First-principles data

| Formula | Symmetry | Case | Method | Remark | ΔEf [eV per atom] |
|---|---|---|---|---|---|
| cubic CePd₂In | Fm3̄m | - | AM05 | - | -0.63 |
| triclinic ordered AuN₂Te₀.₅Se₀.₅ | P1̄ | P1̄-ordered, unlike-pair fraction 67% | rev-vdW-DF2 | doubtful: the cell isn't fully relaxed | 0.01 |
| hexagonal ZrV₂ | P6/mmm | - | SevenNet-l3i5 (machine-learned potential) | doubtful: it relaxed to a cell whose proportions differ from the given one's by over 8% | 0.33 |
| trigonal Rb₂AgCoCl₆ | P3̄m1 | - | WC | doubtful: it includes the strain energy of another functional's geometry | -1.18 |
| tetragonal La₂Pd₃CuGa₄ | P4̄m2 | - | PET-OMAD-S (machine-learned potential) | doubtful: it relaxed to a cell whose proportions differ from the given one's by over 8% | -0.70 |
| SrPd2CdAl | I-4m2 | - | PET-OMat-S (machine-learned potential) | - | -0.55 |
| tetragonal Ti₄MoCu₃ | P4/mmm | - | LDA | doubtful: it includes the strain energy of another functional's geometry | -0.07 |
| InAl3N2P2 | P3m1 | - | vdW-DF-cx | doubtful: it includes the strain energy of another functional's geometry | -0.53 |